Computed values

- rhombohedral Cu<sub>2</sub>Cr<sub>3</sub>HfSe<sub>8</sub> (R-3m): r2SCAN band centre from the Fermi level (filled shells, Se 4p) -3.06 eV
- monoclinic KCoTaSe<sub>3</sub> (P2<sub>1</sub>/m): r2SCAN band centre from the Fermi level (filled shells, Se 4p) -4.02 eV
- Rb3Pa2Se5Cl2 (I4/mmm): r2SCAN+rVV10 band centre from the Fermi level (filled shells, Se 4p) -2.94 eV, electrons per atom (filled shells, Cl 3p) 5.5, band centre from the Fermi level (filled shells, Cl 3p) -4.79 eV
- cubic La<sub>3</sub>CSb (Pm-3m): r2SCAN+rVV10 band centre from the Fermi level (filled shells, Sb 5s) -9.56 eV, electrons per atom (filled shells, Sb 5p) 3.7, band centre from the Fermi level (filled shells, Sb 5p) -2.87 eV